DFT results

We ran r²SCAN+SOC on Cu$_6$Ba$_3$Si$_2$Ge (space group C2/m) (remark: doubtful: it includes the strain energy of another functional's geometry) and found that its excess enthalpy over a mechanical mixture of R$\bar{3}$m BaCu$_2$Si and R$\bar{3}$m BaCu$_2$Ge is 0.612 meV/atom.